Calculated properties

| formula | space group | case | functional | remark | result |
|---|---|---|---|---|---|
| LaMg2Si2 | P-3m1 | - | optB88-vdW | - | D(E) averaged from about 0.2 eV below to about 0.2 eV above EF 0.614 states/eV per atom |
| CuUAs2 | #129 | - | optB88-vdW | doubtful: it includes the strain energy of another functional's geometry | E_form -0.45 eV/atom |
| C6F4I2 | P21/c | -2% biaxial strain in the (001) plane | rVV10 | - | electron effective mass 0.63 m_0 |
| Hg2Mg3STe4 | #160 | - | HSE06 | - | theoretical Eg (direct) 1.154 eV |
| tetragonal perovskite potassium manganese trifluoride | #140 | - | HSE12 | not the ground state | magnetic moment 1.00 μB/atom |
| AlCu6Ti5 | #71 | +0.8% (010) biaxial strain | HSE06 | - | D(E) averaged from about 0.4 eV below to about 0.4 eV above EF 0.453 states/eV per atom; spin polarisation in the vicinity of the Fermi level -3.11 %; largest single-site spin moment (m_max) 1.113 μB |
| HgSn2CdSe4 | #10 | - | GGA-PBEsol | - | cell volume per atom 24.4 A^3/atom |
| SbGaH6 | Fm-3m | - | SevenNet-0 (machine-learned potential) | - | cell volume per atom 10.5 A^3/atom |